{"formula": "RhGe2", "sg": "Fm-3m", "xc": "DFT-PBEsol", "compression modulus [GPa]": 140}
{"formula": "CdHg2Be2Te5", "sg": "R3m", "xc": "PET-OMAD-S (machine-learned potential)", "compression modulus [GPa]": 45}
{"formula": "W2Pt", "sg": "I4/mcm", "xc": "EAM (force field)", "compression modulus [GPa]": 336}
{"formula": "V2Fe", "sg": "P-3m1", "xc": "DFT-HSE06", "compression modulus [GPa]": 248}
{"formula": "VPtGa", "sg": "P63/mmc", "xc": "DFT-HSE06", "remark": "not the ground state; doubtful", "compression modulus [GPa]": 197}
{"formula": "Y2Mn2IrRuGe4", "sg": "C222", "xc": "DFT-PBEsol", "compression modulus [GPa]": 141}
{"formula": "B2 ScCu", "xc": "DFT-PBEsol", "compression modulus [GPa]": 98}
{"formula": "Y3Sc2In2N7", "sg": "R-3m", "xc": "PET-MAD-S 1.6 (machine-learned potential)", "compression modulus [GPa]": 169}
{"formula": "Sc2MgSi2", "sg": "P4/mbm", "xc": "MACE-MPA-0 (machine-learned potential)", "compression modulus [GPa]": 92}
{"formula": "BaCdGa2Al", "sg": "I-4m2", "xc": "DFT-HSE06", "compression modulus [GPa]": 51}
{"formula": "NaCu3SSe", "sg": "P3m1", "xc": "DFT-PBEsol", "compression modulus [GPa]": 25}
{"formula": "InSbS4", "sg": "I-4", "xc": "PET-OMat-S (machine-learned potential)", "compression modulus [GPa]": 10}
{"formula": "BaMn2NAs", "sg": "I4mm", "xc": "SevenNet-0 (machine-learned potential)", "compression modulus [GPa]": 78}
{"formula": "Ba4Hf3SnO12", "sg": "P4/mmm", "xc": "DFT-PBEsol", "compression modulus [GPa]": 165}
{"formula": "Ag4AuSn", "sg": "C2", "xc": "MACE-MPA-0 (machine-learned potential)", "compression modulus [GPa]": 72}
{"formula": "K2H2SSe", "sg": "Pm", "xc": "SevenNet-l3i5 (machine-learned potential)", "compression modulus [GPa]": 14}